Simulation summary

We ran PBEsol on YCo$_{4}$B (P6/mmm) (spin polarisation off) and found that its N(E) within ~0.4 eV of E$_{F}$ is 1.419 states/eV per atom and its energy relative to the ferromagnetically initialized state is 37.75 meV per Co atom.